DFT results

Within hybrid DFT (HSE06), the Cl interstitial in alpha-arsenic(III) selenide (remark: a lower state may be missing; this method missed its lab check) is found to have an upper limit of the stable charge-state range of 1 e and a lowest stable charge state q of -1 e.
Within DD-RSH-CAM, an Y-on-Zr substitution in orthorhombic zirconium oxide (space group Pca21) (remark: this method missed its lab check) is found to have an upper limit of the stable charge-state range of 1 e and a lowest stable charge state q of -1 e.
Ge on Te's site in ZnTe (space group F-43m) was studied in hybrid DFT (HSE06), where its upper limit of the stable charge-state range equals 1 e and its lowest stable charge state q equals -2 e.
Within DD-RSH-CAM, a Hf-on-In substitution in zinc-blende indium monoantimonide (remark: this method missed its lab check) is found to have an upper limit of the stable charge-state range of 1 e and a lowest stable charge state q of 0.00 e.
A Ta-on-In substitution in rhombohedral IGZO (space group R3m) was studied in DD-RSH-CAM (remark: a further charge may be stable), where its upper limit of the stable charge-state range equals 2 e and its lowest stable charge state q equals 0.00 e.
Within hybrid DFT (HSE06), a Na-on-Ga substitution in zinc-blende gallium monophosphide (remark: a charge may not be stable) is found to have an upper limit of the stable charge-state range of 1 e.
Within DD-RSH-CAM, a S-on-O substitution in paratellurite (tellurium(IV) oxide) (remark: a further charge may be stable) is found to have an upper limit of the stable charge-state range of 4 e and a lowest stable charge state q of -2 e.
Interstitial Cr in α-Si3N4 (space group P31c) was studied in r2SCAN with HSE06 band edges (remark: a lower state may be missing; a further charge may be stable; a charge may not be stable; the carriers may be the host's own), where its upper limit of the stable charge-state range equals 3 e.
Te on As's site in zinc-blende InAs (space group F-43m) was studied in r2SCAN+rVV10 with HSE06 band edges (remark: a further charge may be stable; this method missed its lab check), where its upper limit of the stable charge-state range equals 1 e and its lowest stable charge state q equals 0.00 e.
Within r2SCAN with HSE06 band edges, interstitial Li in α-Ga2O3 (space group R-3c) (remark: a lower state may be missing) is found to have an upper limit of the stable charge-state range of 1 e and a lowest stable charge state q of 0.00 e.
Within hybrid DFT (HSE06), a Cl-on-O substitution in bixbyite yttrium(III) oxide (remark: a lower state may be missing; a further charge may be stable; this method missed its lab check) is found to have an upper limit of the stable charge-state range of 1 e.
A La-on-Cu substitution in cubic dicopper oxide (space group Pn-3m) was studied in r2SCAN with HSE06 band edges (remark: a further charge may be stable), where its upper limit of the stable charge-state range equals 2 e and its lowest stable charge state q equals 1 e.
Interstitial H in 2H-MoS2 (space group P63/mmc) was studied in hybrid DFT (HSE06) (remark: not checked against measurements), where its upper limit of the stable charge-state range equals 1 e and its lowest stable charge state q equals -1 e.
A B-on-Zn substitution in zinc-blende ZnSe (space group F-43m) was studied in hybrid DFT (HSE06) (remark: this method missed its lab check), where its upper limit of the stable charge-state range equals 1 e and its lowest stable charge state q equals 0.00 e.
A P-on-O substitution in rhombohedral yttrium oxide fluoride (space group R-3m) was studied in hybrid DFT (HSE06) (remark: a further charge may be stable; not checked against measurements), where its upper limit of the stable charge-state range equals 5 e and its lowest stable charge state q equals -1 e.
The Ru interstitial in monoclinic Al7GaN8 (space group Cm) (atomically ordered alloy) was studied in DD-RSH-CAM (remark: a lower state may be missing; this method missed its lab check), where its upper limit of the stable charge-state range equals 3 e and its lowest stable charge state q equals -2 e.
The Pd interstitial in 4H-carborundum was studied in DD-RSH-CAM (remark: a lower state may be missing; a further charge may be stable; this method missed its lab check), where its upper limit of the stable charge-state range equals 2 e and its lowest stable charge state q equals 0.00 e.
W substituting for Zr in free-standing monolayer 1T-ZrS2 was studied in hybrid DFT (HSE06), where its largest stable q (signed) equals 2 e and its minimum stable defect charge q_min equals -1 e.
A Ge-on-La substitution in C-type lanthanum(III) oxide (substitutional site 8a, coordination number 6 with O ligands, mean bond length at the site 2.45 Å) was studied in DD-RSH-CAM (remark: this method missed its lab check), where its upper limit of the stable charge-state range equals 1 e and its lowest stable charge state q equals -1 e.
A vanadium-on-Sb substitution in rhombohedral antimony tritelluride was studied in hybrid DFT (HSE06) (remark: a further charge may be stable; this method missed its lab check), where its upper limit of the stable charge-state range equals 0.00 e and its lowest stable charge state q equals -1 e.
An As-on-O substitution in argutite (germanium oxide) was studied in hybrid DFT (HSE06) (remark: a further charge may be stable; not checked against measurements), where its upper limit of the stable charge-state range equals 5 e and its lowest stable charge state q equals -1 e.
Within hybrid DFT (HSE06), an As-on-Al substitution in zinc-blende aluminum monophosphide (space group F-43m) is found to have an upper limit of the stable charge-state range of 2 e and a lowest stable charge state q of 0.00 e.
A Co-on-Al substitution in monoclinic Al3N4Y (space group Cm) (chemically ordered alloy, 2a site, 4 N neighbors, mean bond length 1.96 Å) was studied in r2SCAN with HSE06 band edges (remark: this method missed its lab check), where its upper limit of the stable charge-state range equals 2 e.
Within hybrid DFT (HSE06), a Mo-on-Dy substitution in cubic dysprosium(III) oxide (space group Ia-3) (substitutional site 8a, coordination number 6 with O ligands, mean bond length at the site 2.28 Å) is found to have an upper limit of the stable charge-state range of 3 e and a lowest stable charge state q of 0.00 e.
C on Se's site in free-standing monolayer SnSe (puckered) was studied in dielectric-dependent range-separated hybrid r2SCAN, where its largest stable q (signed) equals 2 e and its minimum stable defect charge q_min equals -2 e.
Within DD-RSH-CAM, a Ga-on-Ce substitution in fluorite cerium(IV) oxide (remark: this method missed its lab check) is found to have an upper limit of the stable charge-state range of 3 e and a lowest stable charge state q of -1 e.
Interstitial Ag in α-quartz SiO2 (space group P3221) was studied in DD-RSH-CAM (remark: a lower state may be missing; the carriers may be the host's own; a charge may not be stable; this method missed its lab check), where its upper limit of the stable charge-state range equals 2 e.
Within hybrid DFT (HSE06), Si on Mg's site in rutile MgF2 (space group P42/mnm) (remark: a further charge may be stable) is found to have an upper limit of the stable charge-state range of 2 e and a lowest stable charge state q of 0.00 e.
Within r2SCAN with HSE06 band edges, Sn on Hf's site in monoclinic HfO2 (space group P21/c) (remark: a further charge may be stable) is found to have an upper limit of the stable charge-state range of 0.00 e and a lowest stable charge state q of -2 e.
Within hybrid DFT (HSE06), Ta on Ga's site in CuAu-ordered GaAlAs2 (space group P-4m2) (an ordered alloy) (remark: a charge may not be stable) is found to have an upper limit of the stable charge-state range of 2 e.
A Li-on-Cd substitution in wurtzite cadmium(II) selenide was studied in DD-RSH-CAM (remark: a further charge may be stable; this method missed its lab check), where its upper limit of the stable charge-state range equals 1 e and its lowest stable charge state q equals -1 e.
Within r2SCAN with HSE06 band edges, a substitutional Te atom in diamond cubic elemental silicon (space group Fd-3m) (remark: a further charge may be stable) is found to have an upper limit of the stable charge-state range of 2 e and a lowest stable charge state q of 0.00 e.